According to r²SCAN+D3(BJ), the (001) surface of La2SnO (lanthanum tin oxide) in #129 (9.2 Å film) has a surface energy of 0.63 J/m². According to MACE-MPA-0 (machine-learned potential), the (110) surface of Ti-Mo-Al compound TiMoAl4 in #74 (8.2 Å film) has a surface energy of 1.80 J/m². According to r²SCAN+SOC, the (110) surface of CdS (cadmium sulfide) in #136 (7.5 Å film) (remark: doubtful: it includes the strain energy of another functional's geometry) has a surface energy of 1.20 J/m². According to r²SCAN+rVV10, the (001) surface of Cr-Ir compound CrIr2 in #63 (6.4 Å film) has a surface energy of 3.10 J/m². According to r²SCAN, the (100) surface of Hf-Pt compound HfPt7 in #139 (3.9 Å film) has a surface energy of 2.21 J/m². According to PBEsol, the (100) surface of Ta-Nb-Mo compound TaNb6Mo2 in #12 (14.6 Å film) has a surface energy of 3.10 J/m². At the HSE06 level, the (100) surface of Sr-Sc-Pd-Al compound SrScPd2Al in #119 (4.3 Å film) (remark: doubtful: it includes the strain energy of another functional's geometry) shows a surface energy of 1.00 J/m². According to optB88-vdW, the (001) surface of ZrB12 (zirconium boride) in #225 (11.0 Å film) (remark: doubtful: it includes the strain energy of another functional's geometry) has a surface energy of 4.02 J/m². At the PET-MAD-S 1.6 (machine-learned potential) level, Mo2CSi(11-20) surface in #187 (8.9 Å film) shows a surface energy of 2.75 J/m². At the r²SCAN level, the (001) surface of CoSe2 (cobalt selenide) in #227 (7.2 Å film) (remark: doubtful: it includes the strain energy of another functional's geometry) shows a surface energy of 0.62 J/m². According to EAM (force field), the (001) surface of Ti-Cu-Al compound Ti3CuAl2 in #10 (20.5 Å film) has a surface energy of 1.25 J/m². According to BEEF-vdW, the (111) surface of vacancy-ordered double perovskite Rb2ZrCl6 in Fm-3m (11.7 Å film) (remark: doubtful: it includes the strain energy of another functional's geometry) has a surface energy of 0.13 J/m². At the SevenNet-l3i5 (machine-learned potential) level, the (10-10) surface of HfV2B6 in P6/mmm (9.1 Å film) shows a surface energy of 2.82 J/m². According to BLYP, the (0001) surface of K4PdAs2 (potassium palladium arsenide) in #166 (9.2 Å film) (remark: doubtful: it includes the strain energy of another functional's geometry) has a surface energy of 0.14 J/m². According to PBEsol, the (010) surface of La6RuTe5 (lanthanum ruthenium telluride) in #12 (13.4 Å film) has a surface energy of 0.62 J/m². At the OFR2 level, TlIO4(001) surface in #88 (12.6 Å film) (remark: doubtful: it includes the strain energy of another functional's geometry) shows a surface energy of 0.18 J/m². According to optB88-vdW, the (110) surface of Rb2Te5 (rubidium telluride) in #12 (20.2 Å film) (remark: doubtful: it includes the strain energy of another functional's geometry) has a surface energy of 0.25 J/m². At the PBEsol level, the (101) surface of Zr-Au compound ZrAu in #123 (9.8 Å film) shows a surface energy of 1.60 J/m². At the SCAN+rVV10 level, the (0001) surface of Cr-Rh compound CrRh2 in #194 (12.7 Å film) (remark: doubtful: it includes the strain energy of another functional's geometry) shows a surface energy of 1.79 J/m². According to LDA, the (100) surface of ZrNb2N (zirconium niobium nitride) in #129 (6.6 Å film) (remark: doubtful: it includes the strain energy of another functional's geometry) has a surface energy of 2.75 J/m². According to r²SCAN, the (001) surface of Y-Ni-Sn compound YNi4Sn6 in #121 (13.9 Å film) has a surface energy of 0.53 J/m². According to r²SCAN+rVV10, the (110) surface of Hf-Au compound Hf3Au5 in #123 (7.4 Å film) (remark: doubtful: it includes the strain energy of another functional's geometry) has a surface energy of 1.66 J/m². According to PET-OMat-S (machine-learned potential), the (110) surface of Ru-Pt-Ni-Al compound Ru2PtNiAl4 in #123 (6.4 Å film) has a surface energy of 1.78 J/m². At the HSEsol+SOC level, cubic elpasolite Cs2KInCl6(110) surface (15.4 Å film) (remark: doubtful: it includes the strain energy of another functional's geometry) shows a surface energy of 0.15 J/m². At the BEEF-vdW level, the (001) surface of Zr2IrP (zirconium iridium phosphide) in #11 (21.2 Å film) (remark: doubtful: it includes the strain energy of another functional's geometry) shows a surface energy of 1.86 J/m². At the r²SCAN level, the (110) surface of NbW in Amm2 (7.8 Å film) shows a surface energy of 3.17 J/m². At the HSE06 level, the (010) surface of Ca-Mg-Ni-In compound CaMgNi2In4 in #38 (8.4 Å film) (remark: doubtful: it includes the strain energy of another functional's geometry) shows a surface energy of 1.03 J/m². At the PET-OMat-S (machine-learned potential) level, the (100) surface of V2MoO6 (vanadium molybdenum oxide) in #136 (4.7 Å film) shows a surface energy of 1.15 J/m². According to HSE06, the (11-20) surface of SrNiH6 (strontium nickel hydride) in #166 (7.0 Å film) has a surface energy of 0.61 J/m². According to LDA, the (010) surface of Mg-In-Ga compound Mg3In2Ga in #65 (6.8 Å film) (remark: doubtful: it includes the strain energy of another functional's geometry) has a surface energy of 0.74 J/m². According to MACE-MPA-0 (machine-learned potential), L12 Fe3Ge(311) surface (4.3 Å film) (remark: doubtful: the cells may differ in a second way, such as a distortion that only some of them made, so their differences needn't come from the stated change) has a surface energy of 1.78 J/m². At the r²SCAN+rVV10 level, the (11-20) surface of Ba6NiCu in P-31c (7.6 Å film) shows a surface energy of 0.51 J/m².